Simulation summary

CuTa₂O₆ in P1̄ by r2SCAN+rVV10 (remark: not the ground state; doubtful) → mean electron mass 2.30 m_e
BeHg₃S₄ in I4̄2m by WC → mean electron mass 0.06 m_e
In5GaNP4As in R3 by r2SCAN+D3(BJ)-ATM → mean electron mass 0.06 m_e
ordered Sn₀.₅Si₂.₅N₄ in Pm by r2SCAN → mean electron mass 0.53 m_e
Ga₄B₂N₄AsP in Cm by r2SCAN → mean electron mass 0.23 m_e
InAlPSb in Cc by r2SCAN (remark: doubtful) → mean electron mass 0.20 m_e
Li₂Ba₂ZrS₅ in C2/m by r2SCAN+rVV10 → mean electron mass 0.56 m_e
NaAgGa2Se4 in I-4 by PBEsol → mean electron mass 0.12 m_e